La2ZnN2 [I4/mmm]; DFT-r2SCAN; nitrogen 2p occupation number per atom: 4.0; nitrogen 2p band centre (filled states only, Fermi level at zero): -3.14 eV
HgGa2Se3S [P1]; r2SCAN+rVV10; energy separation between the two highest valence bands: 0.00 eV
Mg6AgAl2 [P-62m]; DFT-r2SCAN; ε2^inter(3 eV): 6.0; ε2^inter(5 eV): 1.2
Mn2Pd8Ga [Immm]; DFT-r2SCAN; Mn 3d projected DOS at the Fermi level (states/eV per Mn atom): 0.20; Pd 4d projected DOS at the Fermi level (states/eV per Pd atom): 0.34; Ga 4s projected DOS at the Fermi level (states/eV per Ga atom): 0.095; Ga 4p projected DOS at the Fermi level (states/eV per Ga atom): 0.33
C2H6CuISe [P21/c]; DFT-HSE06; theoretical VBM–CBM gap: 3.8 eV
Pr2Ni2Sn [Immm]; DFT-r2SCAN; unscreened free-carrier plasma energy ħω_p: 3.22 eV; smallest principal value of unscreened ħω_p: 2.97 eV; lowest-energy plasmon: 13.21 eV; LSPR quality factor −ε′/ε″ (λ = 633 nm): 0.04; solar absorptance αs (opaque): 43 %; visible light transmittance of a 10 nm film: 23 %
MgNi7Sb2 [I4/mmm]; DFT-r2SCAN; ε2^inter(0.5 eV): 65; ε2^inter(0.75 eV): 64; ε2^inter(1 eV): 52; ε2^inter(1.25 eV): 43; ε2^inter(1.5 eV): 35; ε2^inter(2 eV): 17
LuPd5As [P4/mmm]; DFT-r2SCAN; g(EF): 0.24 per eV per atom
Zr6RuSn2 [P-62m]; DFT-r2SCAN; ε2^inter(0.5 eV): 44; ε2^inter(0.75 eV): 38; ε2^inter(1 eV): 31; ε2^inter(1.25 eV): 28; ε2^inter(1.5 eV): 23; ε2^inter(2 eV): 19
Cs3In2PuBr9 [C2/m]; r2SCAN+U; ⟨V_Bader⟩(Cs): 43.8 Å^3; ⟨V_Bader⟩(In): 24.4 Å^3; ⟨V_Bader⟩(Pu): 21.4 Å^3; ⟨V_Bader⟩(Br): 43.3 Å^3
TaVGaC [P-3m1]; DFT-r2SCAN; R(450 nm): 49 %; R(550 nm): 46 %; R(633 nm): 49 %; R(650 nm): 49 %
YPt4B [P6/mmm]; DFT-r2SCAN; formation energy from the elements: -0.8 eV/atom
TiPd5Cu2 [I4/mmm]; DFT-r2SCAN; R(450 nm): 68 %; R(550 nm): 69 %; R(633 nm): 67 %; R(650 nm): 67 %
ScNi2Sn [P63/mmc]; DFT-r2SCAN; reflectance dip wavelength: 490 nm; reflectivity at the dip: 40 %
Sr2Zn4Sn3Ge [P-4m2]; DFT-r2SCAN; ε2^inter(0.5 eV): 39; ε2^inter(0.75 eV): 19; ε2^inter(1 eV): 12; ε2^inter(1.25 eV): 8.8; ε2^inter(1.5 eV): 10; ε2^inter(2 eV): 25
Ca2RuP4 [P21/c]; DFT-r2SCAN; energy separation between the two highest valence bands: 0.13 eV